Crystal  Space group  System  Theory  Remark  Result
tetragonal ZrO2:Ti (P42/nmc, Ti at 3.12% of cations)  -  0 GPa, Zr31TiO64 quasirandom supercell, single configuration  r2SCAN+rVV10  this method missed its lab check  tr(ε^S)/3 (static, relative) 48.0; lowest principal static κ at fixed strain 18.7; intermediate principal static dielectric constant (strain-clamped) 62.1; maximum principal static dielectric constant, strain-clamped 63.1
SiCl3CH3(a) → CH3(a) + SiCl3(a) at the Si-terminated Mo3Si(110) surface  -  -  r2SCAN+rVV10//rev-vdW-DF2  not checked against measurements  reaction energy E_rxn, non-interacting separate adsorbates -0.56 eV
elementary step SiH3SiH* → SiH3* + SiH* on the Ru/Si-terminated (110) surface of RuSi in the CsCl structure type  -  -  RPBE//rev-vdW-DF2  not checked against measurements; a bond is so stretched that an adsorbate may be little more than its pieces  reaction energy E_rxn, non-interacting separate adsorbates 0.08 eV
c-CH2CHCHCHCHCH/Ir(111)  -  -  r2SCAN+rVV10//rev-vdW-DF2  the same calculation in rev-vdW-DF2 missed its lab check  ΔEf [CH4(g)/H2(g) reference] 4.45 eV
bilayer of WSSe (Se-W-S from the bottom) on MoSSe (S-Mo-Se from the bottom) with its upper layer shifted 5/12 of the cell's long diagonal from AbA AbA stacking  -  sites lettered from the bottom, anions in capitals, strained to a common lattice, AbA BcB is at 1/3  r2SCAN+rVV10  not checked against measurements  total energy relative to the AbA BcB configuration 7.16 meV per unit cell; interlayer separation measured between the facing planes of atoms 3.379 angstrom; electrostatic potential of the top vacuum region relative to the bottom one 30.7 mV
wurtzite CoO(0001) with 5.7 bridging OH per nm² (a model of cobalt's native oxide)  -  reaction O-H* + Ru(EtCp)2 → O-Ru(EtCp)* + EtCpH (Ru(EtCp)2 = bis(ethylcyclopentadienyl)ruthenium) at a full inhibitor layer of acetic acid (bound by AcOH + OH* → C2H3O2* + H2O; 5.7 per nm²), less one molecule per cell,, 1.40 nm² cell, gas at 10 Pa  transition-state theory on rev-vdW-DF2//r2SCAN+rVV10  not checked against measurements; from a constrained structure, not a true saddle; this method nearly closes the oxide's gap; with estimated vibrations  common logarithm of the forward reaction rate coefficient (per second, from the adsorbed state) at 250 °C -18.6
CuCl2(001) facet  -  reaction Cu* + 2 Cl* + 2 Hdmae(g) → Cu vacancy + Cu(dmae)2(g) + 2 HCl(g) (dmae = 2-dimethylaminoethoxide) at a top Cu atom (originally bonded to 4 Cl), 1.67 nm² surface cell  RPBE//r2SCAN+rVV10  r2SCAN+rVV10 missed its lab check on which materials etch; a lower magnetic state may exist; its electronic state is in doubt  overall reaction energy per atom removed 2.10 eV
*CH2CCHCCH → *CHCCHCCH + *H on the Al/Co-terminated CoAl(110) facet  -  -  RPBE//rev-vdW-DF2  not checked against measurements  reaction energy E_rxn, non-interacting separate adsorbates -0.24 eV
HfO2/In-terminated InP(001)  -  O atom (bonded to 4 Hf at 2.17 to 2.28 Å; 1.7 Å into the amorphous HfO2 from the interface) in a stack  HSE06 hybrid DFT  one small model of the interface  O IAO charge (ground state) -0.81 e
amorphous In-Ga-Zn oxide (In:Ga:Zn = 2:1:1)  -  O atom (bonded to 2 In and 2 Ga; 3.49 Å from the defect) at an O vacancy (charge 0; the missing O was bonded to 2 In and 1 Ga; nearest metals In at 1.6 Å, In at 1.8 Å, In at 2.7 Å, Ga at 2.8 Å and Ga at 3.4 Å)  LAK on r2SCAN geometries  such values missed their lab check; a learned potential made the glass  C_Q(¹⁷O) -2.58 MHz
4H-SiC (P63mc) doped with nitrogen to 1.0×10²¹ cm⁻³ (2.08% of the silicon sites)  -  periodic supercell, dopant charge state q = 0, h site next to 4 C, undoped r2SCAN cell parameters, site point group 3m, SOC not included  LAK on r2SCAN geometries  not checked against measurements; another form is close in energy, and other methods may prefer it  theoretical center of gravity of the majority-spin in-gap impurity band relative to the valence-band maximum 1.12 eV; theoretical lower edge of the majority-spin in-gap impurity band relative to the VBM 1.11 eV; theoretical highest energy of the dopant-induced gap band in the majority spin channel with respect to the VBM 1.13 eV; occupation of the spin-up (majority) impurity band in the bandgap 100 %; proportion of the impurity-induced majority-spin gap states residing on nitrogen 35 %; total projected weight on N's neighbors of the in-gap impurity states in the majority spin channel 33 %
gas-phase reaction As(OH)2 → As(OH) + OH  -  -  ωB97M(2)//PBE0-D3(BJ)  not checked against measurements  bond dissociation enthalpy, ΔH_298 350.9 kJ/mol
wurtzite aluminum nitride  P6_3mc  N-on-Al antisite defect, charge 0, atom: N with 3 N at 1.54 to 1.57 Å, part of the defect  r2SCAN meta-GGA  -  ground-state q_Bader(N) -0.21 e; change in N Bader charge relative to the perfect crystal 2.19 e
zincblende indium phosphide  -  O–P defect pair (O_P–P_In), minimum-energy configuration at every charge state  DD-r2SCAN  -  minimum principal component of the elastic dipole tensor, charge state +1, Fermi level at the valence band maximum (positive for expansion) -18.5 eV; intermediate principal value of the elastic dipole tensor (positive = expansive) for charge state +1, Fermi level at the VBM -18.5 eV; P_max(q = +1, EF = E_VBM), largest eigenvalue of the elastic dipole tensor (positive = expansion) 1.9 eV
bimolecular gas-phase exchange WF6 + BH3 → WHF5 + BH2F  -  -  ωB97X-D3(BJ)  -  first reactant's reacting W–F bond length 1.84 angstrom; W–F Mayer bond order in the first reactant (reacting bond) 1.09; Hirshfeld atomic charge on tungsten in reactant 1 0.99 e; B–H interatomic distance for the bond undergoing reaction in the second reactant 1.20 angstrom; B-H Mayer BO (reacting bond, reactant 2) 0.98; Hirshfeld partial charge on the B atom of the second reactant 0.18 e
gaseous Ti(SiCl3)Cl3  -  name: trichloro(trichlorosilyl)titanium  binary-encounter-Bethe (BEB) theory on Hartree-Fock orbitals with an ωB97M-V threshold  not checked against measurements; Hartree-Fock's electronic state may differ from DFT's  total cross section for ionization by electron impact at 70 eV 22.7 Å²; total cross section for ionization by electron impact at 100 eV 22.0 Å²; total cross section for ionization by electron impact at 200 eV 17.3 Å²; total cross section for ionization by electron impact at 500 eV 10.0 Å²; total cross section for ionization by electron impact at 1000 eV 6.03 Å²
isolated slab with 8 metal-atom layers built from bulk ferroelectric Pca21 Hf0.5Zr0.5O2 in the (011) orientation  -  3 HF adsorbed for every 37 Å² of each face, alternately stacked Hf and Zr planes, polar direction parallel to c  one-shot HSE06 on r2SCAN+rVV10 orbitals and geometries  not checked against measurements  E_rel of the parent crystal (reference: bulk monoclinic P21/c) 66.1 meV per cation
gas-phase reaction Al(N(CH3)2)2(dmap) → Al(CH3NCH2CH(CH3)O)(N(CH3)2)2 + CH3  -  dmap: 1-dimethylamino-2-propoxide  ωB97M-V//PBE0-D3(BJ)  not checked against measurements  heat of reaction, ΔH, at 298 K 329.1 kJ/mol
fcc Cu(111) / L10 TiAl(101) junction  -  stack order bottom → top, 18:7 coincidence-lattice match, strained by at most 1%, twist angle 19° between consecutive crystals' close-packed rows  RPBE  the same calculation in r2SCAN missed its lab check; an idealized interface  work of adhesion of TiAl on Cu 2.27 J/m2
Ni + Nb system (two neutral atoms in free space)  -  lowest-lying state found, taken as positive with the positive pole at Nb  scalar-relativistic r2SCAN  -  dipole moment at R = 2 Å 1.83 D
hexagonal La2O3  P-3m1  Si on La's site  HSE06 hybrid DFT  this charge state isn't settled  closest silicon–oxygen distance, charge state +1 1.65 angstrom; Si dopant offset from the lattice site at q = +1 0.89 angstrom; closest silicon–oxygen distance, charge state -1 1.73 angstrom; Si dopant offset from the lattice site at q = -1 0.95 angstrom
Si36N22C28H54 model of a-SiCN:H at 39 at% H  -  reaction Si-H + CH3OH → Si-OCH3 + H2 of one molecule with one Si-H bond, scission of one typical 1.5 Å bond, first shell of attacked Si: 1 H + 1 N + 2 C, of departing H: 1 Si  rev-vdW-DF2 on r2SCAN+rVV10 geometries  not checked against measurements; the glass is a bond-switching model  pre-reactive complex energy relative to the separated reactants (free molecule and empty glass) -0.59 eV
cubic silicon  Fd-3m  recoil event initiated on the silicon sublattice, primary knock-on atom with 4 bonds to Si, given 24.8 eV of kinetic energy along [-1 0.03 0.54], 40° from head-on with a bonded neighbor, aimed 1.1 Å wide of the Si atom 3.7 Å ahead, one 144-atom simulation at 0 K  r2SCAN molecular dynamics  -  kinetic energy of the primary knock-on atom at 3.47 fs 23.42 eV; kinetic energy of the primary knock-on atom at 5.26 fs 21.74 eV; kinetic energy of the primary knock-on atom at 8.09 fs 18.60 eV; kinetic energy of the primary knock-on atom at 11.15 fs 16.41 eV; kinetic energy of the primary knock-on atom at 16.53 fs 15.26 eV; kinetic energy of the primary knock-on atom at 24.68 fs 10.48 eV
V_N in the a-HfO2/TiN(001) stack (two TiN(001) electrodes, O excess of 5.2 nm⁻²)  -  depth in electrode 4.3 Å (from interface 1), coordination 6 Ti, sheet density 8.6×10¹³ cm⁻²  r2SCAN meta-GGA  one site in one model; includes another atom's leaving its site  minimum Ti–Ti separation across the vacancy 3.09 angstrom